First-principles data

1. the reactant complex of the gas-phase ligand exchange HfH3I + AlH3 → HfH4 + AlH2I, singlet: ωB97X-D3(BJ) H–Al Mayer BO (additional inter-reactant bond) 0.65, Hirshfeld fragment charge (first reactant) -0.12 e